DFT results

At the r2SCAN+D3(BJ) level, 1T-VS2 (space group P-3m1) (+2.4% uniaxial strain along [11-20], other dimensions held) shows a ⟨dNN⟩ of 2.348 angstrom, a minimum distance from V to its nearest neighbors of 2.348 angstrom and a longest V–neighbour distance in the first coordination sphere of 2.369 angstrom.

According to r2SCAN+D3(BJ), AuNCO (space group Cmcm) (in the AgNCO lattice) has a ⟨dNN⟩ of 1.403 angstrom and an average of the 2 shortest interatomic distances from the Au site of 2.042 angstrom.